Crystal; Space group; System; Functional; Remark; Result; expt.
HgZnS2; Pm; neutral S-on-Hg antisite (site 1 of 3), 24-atom cell; DFT-HSE06; -; "calculated largest energy gap near the Fermi level 1.810 eV; calculated E_gap (HOMO-LUMO) 1.810 eV"; -
IrRhP4; Pc; -; GW (G₀W₀@r²SCAN); -; calculated VBM–CBM gap 1.12 eV; -
CrRu2(10-10); P6_3/mmc; 3.6 Å thin film; PBEsol+DMFT; -; "largest long-lived d-shell local moment in the paramagnetic state 1.282 μ_B; max. instantaneous d moment 2.428 μ_B; quasiparticle mass renormalisation 1.877"; -
Ba2CuO3; Immm; Y dopant on a Ba site (Y_{Ba}), substitution level 1/10; MVS; doubtful: the average over energy may be far from the value at the Fermi level itself, and can even change the other way; DOS within ~0.4 eV of E_F 0.177 states/eV per atom; -
LiF; I4/mmm; O substituting for F, under -1.6% of biaxial strain in the (001) plane, 12.5% O; DFT-PBEsol; doubtful: the cells may differ in a second way, such as a distortion that only some of them made, so their differences needn't come from the stated change; mean distance between the dopant and its 6 nearest neighbours 2.004 Å; -
IrSF; R3m; I dopant on a S site (I_{S}), substitution level 1/16; r²SCAN+D3(BJ); -; substitution energy E_sub 2.79 eV; -
chalcopyrite CuBSe2; I-42d; Bi substituting for Cu, 1 in 10; RS-DDH; -; "calculated largest energy gap near the Fermi level 1.129 eV; calculated E_gap (HOMO-LUMO) 0.704 eV"; -
ScSe2; P-1; two-dimensional crystal, 3 monolayers; HSE06+D3; -; ionisation energy 6.55 eV; -
B2O3-II; -; P dopant on an O site (P_{O}) (3-fold site), substitution level 1/18; DFT-r2SCAN; doubtful: the cell isn't fully relaxed; "calculated largest energy gap near the Fermi level 4.516 eV; calculated E_gap (HOMO-LUMO) 2.016 eV"; undoped B2O3 (amorphous): optical gap = 7.2 eV
D022 TaAl3; I4/mmm; Ag substituting for Ta, 1 in 9; r²SCAN-L; doubtful: it includes the strain energy of another functional's geometry; substitution energy E_sub 2.33 eV; -
Ca3Au9Sn2; C2/m; (001) surface, 13.4 Å film; DFT-PBEsol; -; surface energy σ 0.93 J/m2; -
Ag2S3(100); Fdd2; 9.0 Å thin film; DFT-r2SCAN; -; surface energy σ 0.42 J/m2; -
Zr2Pd2Cu2GaAl; P-4m2; neutral antisite Pd on the Ga sublattice (Pd_{Ga}), cell size N_atoms = 32; BEEF-vdW; -; DOS within ~0.4 eV of E_F 0.505 states/eV per atom; -
Ta3W5; Im-3m; -; rMS-RPBEl; -; DOS within ~0.4 eV of E_F 0.538 states/eV per atom; -
BaMo3Se3(0001); P6_3/m; 11.2 Å thin film; vdW-DF3-opt1; -; DOS within ~0.2 eV of E_F 0.647 states/eV per atom; -
TaNbAu; P4/nmm; -; AM05; -; DOS within ~0.4 eV of E_F 0.720 states/eV per atom; -
Sc2V2O7(010); C2/m; 13.3 Å thin film; HISS; -; largest atomic spin magnetic moment 0.823 μ_B; -
K3Ba6BiSb2O3; C2/m; -; DFT-HSE06; -; "crystallographic density D_x 5.162 g/cc; mean NN distance 2.893 Å; unit-cell parameter a 13.06 Å; b 7.643 Å; length of lattice vector c 9.296 Å; β (conventional cell) 91.14 deg"; -
SrLa2Cu6(10-10); P6/mmm; 6.4 Å thin film; AM05; doubtful: it includes the strain energy of another functional's geometry; surface energy σ 1.39 J/m2; -
Hf2Ti3Al2C3; R-3m; -; DFT-PBEsol; -; DOS within ~0.4 eV of E_F 0.336 states/eV per atom; -
HfTiSe2Te2; P3m1; I dopant on a Te site (I_{Te}) (site 2 of 4), substitution level 1/12; r²SCAN+D3(BJ); -; "unit-cell parameter a 3.765 Å; length of lattice vector c 25.80 Å; mean distance between the dopant and its 3 nearest neighbours 2.929 Å; per-atom volume change ΔV/V_0 0.709 %"; -
BaAuZnIn; R3m; Ge dopant on an In site (Ge_{In}), substitution level 1/8; DFT-r2SCAN; -; DOS within ~0.4 eV of E_F 0.600 states/eV per atom; -
ScZr4Se8; R-3m; -; DFT-r2SCAN; -; "unit-cell parameter a 7.533 Å; length of lattice vector c 19.18 Å"; -
CoPSe(001); P2_13; 13.8 Å thin film; DFT (LDA); doubtful: it includes the strain energy of another functional's geometry; surface energy σ 1.36 J/m2; -
Cs2TeO2F4(010); C2/m; 6.3 Å thin film; HSE12s; -; ionisation energy 7.21 eV; -
TaNb14Mo; P4/mmm; neutral Nb vacancy defect (Vac_{Nb}) (site 4 of 5), 32-atom supercell, referenced to the pure elements; DFT-HSE06; doubtful: it includes the strain energy of another functional's geometry; defect formation energy 2.59 eV; -
Sr2Pt2Sb3As; Amm2; -; BEEF-vdW; doubtful: it includes the strain energy of another functional's geometry; mixing energy relative to SrPtAs2 and SrPtSb2 in the Cmcm structure -6.574 meV per atom; -
bcc Fe; -; substitutional Sb (Sb_{Fe}), substitution level 1/32; MACE-MPA-0 (machine-learned potential); -; substitution energy E_sub 0.63 eV; -
Ca2Pt3ZnSi4; C222; -; DFT-HSE06; -; DOS within ~0.4 eV of E_F 0.321 states/eV per atom; -
CsInF3; R-3; Cl dopant on a F site (Cl_{F}), substitution level 1/18; DFT-PBEsol; -; "unit-cell parameter a 6.664 Å; length of lattice vector c 16.29 Å; mean dopant–nearest-neighbour distance 2.500 Å; per-atom volume change ΔV/V_0 3.276 %"; -
MoRh2Al; P4/mmm; -; MACE-MPA-0 (machine-learned potential); -; min. optical phonon freq. at Γ (imag. as negative) 103.5 1/cm; -
SrAuAs; P-6m2; Zn substituting for Au (site 2 of 2), 1 in 12; DFT-PBEsol; -; substitution energy E_sub 0.73 eV; -